formula	system	method	remark	E_vac − E_CBM [eV]
indium(II) telluride (InTe)	sheet, at the lattice parameters of InSe	DFT-PBE	-	3.44
InGaS2	sheet, +1% biaxial strain in its plane	DFT-PBE	doubtful	4.59
ordered PbSiS₂Te₀.₅Se₁.₅	sheet	DFT-PBEsol	doubtful	4.42
indium(II) sulfide (InS)	sheet	PBEsol+D3(BJ)	-	4.37
ordered InSe₀.₅S₀.₅	sheet, both in-plane lattice constants changed by +2.4%	DFT-PBE	doubtful	4.97
ordered GeTe₀.₅Se₀.₅	sheet	rSCAN	doubtful	3.59
MoO3	sheet	DFT-PBE	-	6.80
Bi₃SbS₃Te₃	sheet, both in-plane lattice constants changed by +2%	DFT-PBE	doubtful	5.13
ZrSnS₂Se₂	sheet	DFT-HSE06	-	6.08
MoSe2	sheet, -1.5% biaxial strain in its plane	DFT-PBE	-	3.72
SnPtSe₄	sheet	DFT-PBE	-	4.66
lithium aluminum chloride (LiAlCl₄)	sheet, at the lattice parameters of LiGaCl₄	DFT-PBEsol	-	3.28